Calculated properties

[DFT-HSE06] wurtzite aluminium nitride in P6_3mc, nearest-neighbor B_Al–Sc_Al pair, charge +1, spin 1/2, about Cs symmetry, nucleus: Al with 4 N at 1.86 to 1.89 Å, 1.89 Å from the atom with the most spin, mean of 2 alike (remark: the isotropic part lacks core polarization): ²⁷Al Fermi contact coupling A_iso = -26.8 MHz, ²⁷Al dipolar hyperfine coupling b (A∥ = a_iso + 2b) = 1.36 MHz
[r2SCAN+rVV10] amorphous CaMgSi2O6, reaction Ca-O + NH3 → Ca-NH2 + H-O of one molecule with one Ca-O bond, at one 2.41 Å bond picked as typical, with the attacked Ca bonded to 7 O, and the leaving O to 1 Si and 3 Ca at angles of 98°, 101° and 161° to the bond (remark: this method missed its lab check on reaction energies; a learned potential made the glass; other bonds change too; the search is unsure in glasses with a metal; the attacked bond doesn't fully break; includes a lasting rearrangement of the glass): energy of reaction from the separated gas molecule and glass, negative when energetically favored = 1.31 eV
[DFT-PBEsol] lone Ti adatom at a square-microfaceted A step on Rh(111) (remark: the same calculation in r2SCAN+rVV10 missed its lab check on barriers): upper-terrace diffusion barrier (hopping) = 0.311 eV, diffusion barrier for hopping along the lower step edge = 0.472 eV, energy barrier for an adatom at the upper step edge to hop down to the lower terrace = 0.754 eV, ΔEES for the hopping mechanism, ETS(descent) − ETS(terrace) = 0.722 eV, descent saddle-point energy for the exchange mechanism, relative to the upper-edge adsorption site = 0.427 eV, ESB for descent by exchange (descent transition state relative to terrace transition state) = 0.395 eV
[rev-vdW-DF2] SiO2 (amorphous, surface OH: 4.1 nm⁻²), band of the Si-O stretch of OH bonded to Si (the 3rd highest in wavenumber of 3 such; one mode per cell) at the reacting site after the step (O)2Hf(NEtMe)2* + H2O → (O)2Hf(NEtMe)(OH)* + HNEtMe (earlier: Hf(NEtMe)4 binds at O-H and loses NEtMe as HNEtMe, then the grafted group loses NEtMe as HNEtMe to another O-H), 1.5 nm² cell (remark: not checked against measurements; one small patch, and a learned potential made the glass; the product may have lower forms): infrared band strength per cell for out-of-plane polarisation = 15 km/mol